Crystal	Space group	Theory	Enthalpy of formation [eV per atom]
BaZnInGa2	Imm2	HSE06	-0.42